First-principles data

formula & symmetry & functional & remark & ΔH$_f$ [eV atom⁻¹] \\
\hline
Zr$_3$Ni$_4$Ge$_2$Si$_2$ & Immm, no. 71 & r²SCAN-L & doubtful: it includes the strain energy of another functional's geometry & -0.79 \\